First-principles data

NaCa₃Mn₄Sn₄ [P4mm, tetragonal]; DFT (r2SCAN); density 4.64 g/cm³; energy above competing phases 17 meV/atom; cohesive energy 3.21 eV/atom; states at Fermi level 0.37 per eV per atom
Hf2O [P-3m1]; DFT (PBEsol); density 13.73 g/cm³; energy above competing phases 66 meV/atom; states at Fermi level 0.25 per eV per atom